DFT results

Calculations on LaY3Pd12 (P4/mmm) with DFT-r2SCAN yield a Pd 4d electron count per atom (filled states) of 9.3 and an occupied Pd 4d band center relative to the Fermi level of -2.59 eV. Calculations on Cu6AuGe2 (Immm) with DFT-r2SCAN yield a Cu 3d electron count per atom (filled states) of 9.8, an occupied Cu 3d band center relative to the Fermi level of -3.13 eV, an Au 5d electron count per atom (filled states) of 9.7, an occupied Au 5d band center relative to the Fermi level of -4.81 eV, a Ge 4s electron count per atom (filled states) of 1.6 and an occupied Ge 4s band center relative to the Fermi level of -8.86 eV. Calculations on CaRb2F4 (I4/mmm) with DFT-r2SCAN yield a valence-band hole effective mass within the ab plane of 24 m_e and an effective hole mass along the crystallographic c axis of 9.8 m_e. Calculations on AgAl4 (I4/mmm) with DFT-r2SCAN yield a silver 4d density of states at the Fermi energy per eV per silver atom of 0.075 and an aluminum 3p density of states at the Fermi energy per eV per aluminum atom of 0.25.